Calculated properties

We ran LDA on r2SCAN+rVV10 geometries on a shorted capacitor of wurtzite Al0.67Sc0.33N (0001) between Ir-ended IrAl(001) electrodes (8 cation planes thick, ordered alloy with zigzag chains of the rarer cation, CsCl-type IrAl strained to fit the film, abrupt single-domain model, polarized from bottom to top, with one N moved from the film's outermost layer into the electrode at the top interface, one per 83 Å², neutral cell) (remark: not checked against measurements; the electrode is strained by up to 5.7%) and found that its film-to-electrode N transfer energy ΔE is 3.99 eV.